Calculated properties

anti-Ruddlesden–Popper Bi2Ca4O, +3% biaxial strain in the (100) plane
functional: PET-OMat-S (machine-learned potential)
volume: 28.2 Å^3/atom

Hg7Se5Te2 [R3m], -0.75% biaxial strain in the (0001) plane
functional: GGA-PBEsol
energy relative to the unstrained structure: 0.891 meV atom⁻¹
average of the two in-plane principal stresses (tension taken as positive): -0.609 GPa

ZrNbCu2Sn4 [Cm]
functional: HSE
remark: doubtful: it includes the strain energy of another functional's geometry
total-energy difference E − E(ordered P4mm): -1.278 meV atom⁻¹

SrCrMoO6 [Cm]
functional: MACE-MPA-0 (machine-learned potential)
bulk modulus K: 33 GPa

Pd3Cu7 intermetallic [C2/m], -2.4% uniaxial strain along [001]
functional: HSE
electronic density of states near the Fermi level (within about 0.2 eV): 0.200 states/eV per atom
energy relative to the unstrained structure: 4.491 meV atom⁻¹
uniaxial stress (tension positive): -4.584 GPa

VIr2Co intermetallic [Pmmn]
functional: GGA-PBEsol
ΔEf: -0.40 eV per atom

IrCo8 intermetallic [I4/mmm]
functional: r²SCAN
electronic density of states near the Fermi level (within about 0.2 eV): 0.778 states/eV per atom
spin polarization near EF: -67.34 %
maximum local spin moment: 2.009 μB

yttrium gallium fluoride (YGaF6) [Fm-3m]
functional: AM05
Poisson's ratio (Hill): 0.323
longitudinal wave speed cL in a polycrystal: 6.396 km/s
polycrystalline transverse sound velocity: 3.272 km/s
Debye temperature (elastic): 424.7 K